Formula, System, Method, Remark, Shortest bond from adsorbate O to surface Hf [Å], "Shortest hydrogen bond donated by the adsorbate's O-H group, H···F distance [Å]", Largest change in d(O–H) from the free to the adsorbed molecule [Å], Largest Δd(O-O) on adsorption [Å]
H2O2 adsorbed on amorphous HfO2 with 6.7 F per nm², "coverage 0.84 per nm², intact", r2SCAN+rVV10, "one small patch, and a learned potential made the glass; the surface is metastable, as it has a lower form; a bond of the surface opens", 2.45, 1.64, 0.032, -0.001